DFT results

crystal; space group; system; method; N(E) within ~0.4 eV of E_F [states/eV per atom]
Pd6Sn2P; P31m; neutral C interstitial, 27-atom cell; HISS; 0.262